Simulation summary

crystal; case; functional; remark; net growth per cycle (GPC) of Ru at 400 °C [atoms/nm²]
thermal ALD of Ru on Ru(0001) from Ru(EtCp)(dmpd), then O2, then CH3OH; doses: 10 Pa for 2 s then 100 Pa for 10 s then 100 Pa for 10 s, with 5 s purges, dmpd: 2,4-dimethylpentadienyl; a mean-field microkinetic model on RPBE//rev-vdW-DF2 (worse than guessing on published processes); "this model missed its lab check; the model has no sink for the precursor's carbon, so any that stays limits growth; etching; that may be false, as this functional puts deposition too far uphill; etching may be this functional's error"; -1.1